Calculated properties

With r2SCAN meta-GGA, we obtain for a 2D sheet of Si a lowest optical phonon at the zone centre (negative if imaginary) of -99.64 cm⁻¹.